Simulation summary

When cubic GeTe (space group Fm-3m, no. 225) is calculated with r²SCAN with independent particles and optB86b-vdW's gap, the electronic permittivity by independent particles is 77.50 and the spread of the onset of absorption between polarisations is 0.00 eV. Measurements on GeTe (R3m) find an electronic permittivity of 36 (295 K).
We ran r²SCAN with independent particles and r²SCAN's gap on BNTe (space group P321, no. 150) and found that its electronic permittivity by independent particles is 17.02 and its spread of the onset of absorption between polarisations is 0.31 eV.
We ran r²SCAN with independent particles and HSE06's gap on SbB3O6 (space group C2) and found that its electronic permittivity by independent particles is 3.19, its Abbe number is 41.1, its spread of the onset of absorption between polarisations is 0.30 eV and its absorption coefficient at 589 nm is 0.00 per μm.
When Zn2B2O5 (space group Cm, no. 8) (gap: HSE06, wavelength: 589, thickness: 500) is calculated with r²SCAN+rVV10 with independent particles and HSE06's gap, the electronic permittivity by independent particles is 2.79.